DFT results

- AgK2O4Sb [I-4, No. 82], -1% biaxial strain in the (001) plane: r²SCAN+SOC atomic volume 18.1 Å3/atom
- CaRh4Y [F-43m, No. 216]: r²SCAN+SOC E_form -0.63 eV atom⁻¹
- AuCl3K4 [Pm-3m, No. 221]: HSE06 theoretical bandgap energy 4.35 eV
- F6GaSc [R-3, No. 148]: HSE06 theoretical minimum direct energy gap 9.294 eV
- monteponite (cadmium oxide), +0.8% biaxial strain in the (001) plane: GGA-PBEsol theoretical bandgap energy 0.00 eV [experimental value: unstrained CdO (rocksalt, Fm-3m): band gap 0.84 eV (300 K, indirect)]
- As2In4NP [R3m, No. 160]: HSE06 E_form -0.06 eV atom⁻¹
- IrNiSi2Zr [I-4m2, No. 119]: SCAN (remark: doubtful: it includes the strain energy of another functional's geometry) E_form -0.94 eV atom⁻¹
- P2SeTe2 [R-3m, No. 166]: MGGAC harmonic mean of the directional hole effective masses 0.223 m_e